| formula | space group | functional | absorption of a small sphere in water (400 to 700 nm) [μm²/μm³] | absorption of a small sphere in water (700 to 1350 nm) [μm²/μm³] |
|---|---|---|---|---|
| tantalum disulphide | No. 166 | r2SCAN+rVV10 | 27 | 7.3 |